Task: estimate the PET-OMAD-S (machine-learned potential) result for Ta₂Ru (I4/mmm).
Answer: elastic constant C44 98.61 GPa, Poisson's ratio (Hill average) 0.360, longitudinal speed of sound in a polycrystal 4.538 km/s, transverse speed of sound in a polycrystal 2.119 km/s and elastic Debye temperature 280.6 K